Calculated properties

Crystal; Symmetry; System; Functional; Result
CaHfAg2Sn4; P4/mmm, tetragonal; -; GGA-PBEsol; "a-axis length 4.524 Å; length of lattice vector c 8.555 Å; mass per unit volume 8.622 g/cc; mean NN distance 3.078 Å"
In2GaAlO6; Cm, monoclinic; (001) in-plane biaxial strain of -2%; GGA-PBEsol; "a-axis length 12.02 Å; unit-cell parameter b 3.136 Å; length of lattice vector c 6.010 Å; mass per unit volume 6.223 g/cc; mean NN distance 1.909 Å; minimum first-shell coordination distance d_min of In 2.021 Å"